{"formula": "cubic LaAlO3", "sg": "Pm-3m", "xc": "rSCAN", "E_form [eV per atom]": -3.70, "experiment": "La2Al2O6 (R-3c): formation enthalpy = -3588 kJ/mol (298 K)"}
{"formula": "CsGeClBr2", "sg": "P4mm", "xc": "TM", "remark": "doubtful: it includes the strain energy of another functional's geometry", "E_form [eV per atom]": -1.36}
{"formula": "HfTiV4Mo2N4", "sg": "Pmn21", "case": "periodic 2/2 multilayer", "xc": "SG4", "remark": "doubtful: it includes the strain energy of another functional's geometry", "E_form [eV per atom]": -0.87}
{"formula": "MgCdTeSe", "sg": "P4mm", "case": "4 + 4 superlattice", "xc": "HSE06", "remark": "doubtful: it includes the strain energy of another functional's geometry", "E_form [eV per atom]": -0.80}
{"formula": "IrSnPb", "sg": "P4/nmm", "case": "1 + 1 superlattice", "xc": "mBEEF", "E_form [eV per atom]": -0.15}
{"formula": "Cs2BiSbTe4", "sg": "Pm", "case": "periodic 2/2 multilayer", "xc": "r2SCAN", "E_form [eV per atom]": -0.67}
{"formula": "Rb2Al2BiAsH2", "sg": "Pc", "case": "periodic 2/2 multilayer", "xc": "PBEsol", "E_form [eV per atom]": -0.34}
{"formula": "Pt2CuIn", "sg": "I4/mmm", "xc": "SevenNet-l3i5 (machine-learned potential)", "E_form [eV per atom]": -0.40}
{"formula": "Al2SSe2", "sg": "I41md", "xc": "PBEsol", "E_form [eV per atom]": -0.86}
{"formula": "Cs2BiSbS4", "sg": "R3m", "case": "periodic 2/2 multilayer", "xc": "PBEsol", "E_form [eV per atom]": -0.76}
{"formula": "Ag2AlGaS4", "sg": "P3m1", "case": "periodic 1/1 multilayer", "xc": "r2SCAN", "E_form [eV per atom]": -0.68}
{"formula": "CaCe3Se2S2", "sg": "Cmmm", "case": "periodic 1/1 multilayer", "xc": "PBEsol", "E_form [eV per atom]": -1.92}